Computed values

wurtzite AlN in P63mc, interstitial C, charge 0, spin 1, about Cs symmetry
functional: DD-PBE0 on HSE06 geometries
remark: such values missed their lab check; the ground state is unsure; not corrected for spin contamination; values under 150 MHz may be the supercell's
spin-spin dipolar zero-field splitting parameter D: 11974 MHz
magnitude of the transverse zero-field splitting from dipolar spin-spin coupling alone: 65 MHz